Task: estimate the DLPNO-CCSD(T)/CBS//B3LYP-D4 plus ωB97M-V/SMD solvation result for the scission of the Si-N bond of SiF3-NHSiH3 (a Si3N4 model cluster) by HF2⁻ in aqueous solution (3 further explicit waters, etchant at 1 mol/L, associative path) (remark: this method missed its lab check).
Answer: relative free energy of the product complex (PC) at 25 °C, with the sum of the isolated reactants set to zero -76.5 kJ/mol

Q: What does rev-vdW-DF2 give for Mo in place of one Si atom 0.6 Å below the Ni-terminated δ-Ni2Si(100) surface (axes b < a < c) (remark: this method missed its lab check on pure metals; reference state: metastable, as a structure with a displaced host atom lies lower)?
A: The energy of the impurity at this site relative to the same kind of site 3.5 Å deep (negative means more stable here) is -0.15 eV.

Task: estimate the r2SCAN+rVV10 result for the reaction Si-C + H2 → Si-H + H-C of one molecule with one Si-C bond in organosilicate glass (SiCOH) with 25% of the bridging O atoms replaced by CH2 (Si32C16O48H32 supercell) (at one 1.86 Å bond picked for a low transition state, with the attacked Si bonded to 1 O and 3 C, and the leaving C to 2 H and 2 Si at angles of 99°, 107° and 132° to the bond, in the product) (remark: the glass is a bond-switching model).
Answer: QTAIM charge of the attacked Si center 2.87 e, AIM charge on the departing carbon atom -0.76 e, net atomic charge of the molecule's attacking H from Bader analysis -0.66 e and q_Bader(transferred H) 0.01 e

Q: What does r2SCAN+rVV10 give for the reaction O-H* + Mo(NtBu)2(NMe2)2 → O-Mo(NtBu)2(NMe2)* + HNMe2 (Mo(NtBu)2(NMe2)2 = bis(tert-butylimido)bis(dimethylamido)molybdenum) at a full inhibitor layer of (dimethylamino)trimethylsilane (bound by SiMe3(NMe2) + H* → SiC3H9* + C2H7N; 2.7 per nm²), less one molecule per cell, on OH-terminated amorphous Al2O3 (7.2 OH nm⁻²) (1.11 nm² cell) (remark: not checked against measurements; crowded by its periodic images; from a constrained structure, not a true saddle; one patch of a glass that a learned potential made; the slab has a lower form; the true top may be higher)?
A: The barrier height measured from the adsorbed state is 0.79 eV.